Crystal  Symmetry  Theory  Result
LiAlSi  F-43m  r²SCAN  nearest neighbours (Al–Si) 2.56 Å; nearest neighbours (Li–Si) 2.56 Å
Li2Ag2MgCl6  C2/m  r²SCAN  nearest neighbours (Mg–Cl) 2.49 Å; nearest neighbours (Li–Cl) 2.54 Å; nearest neighbours (Ag–Cl) 2.71 Å
Ni3Au5  Cmmm, #65  r²SCAN  nearest neighbours (Ni–Au) 2.61 Å; nearest neighbours (Au–Au) 2.75 Å
LiSnI3  Cmc21, #36  r²SCAN+rVV10  nearest neighbours (Li–I) 2.74 Å; nearest neighbours (Sn–I) 2.99 Å